DFT results

With GGA-PBEsol, we obtain for the band of the antisymmetric C-H stretch of CH3 bonded to Si (6 modes per cell) at the reacting site before the step O-SiMe3* + ZrCl4 → O-ZrCl3* + SiMe3Cl (earlier: SiMe3(NMe2) binds at O-H and loses NMe2 as HNMe2) on (101) surface of α-cristobalite SiO₂ with 4.9 Q³ silanols/nm² (simulation cell of 1.6 nm²) (remark: not checked against measurements) an IR intensity per cell with the field normal to the surface of 7.8 km/mol. Calculations on the band of the torsion of OH bonded to Si (mixed with the motion of the slab's own bonds; 5 modes per cell) at the reacting site before the step O-H* + HfCl4 → O-HfCl3* + HCl on Si(111), with one OH on each top Si atom (1.2 nm² cell) with GGA-PBEsol (remark: not checked against measurements; an idealized termination; less sure, as it couples to atoms that were held) yield an IR intensity per cell with the field normal to the surface of 0.0 km/mol.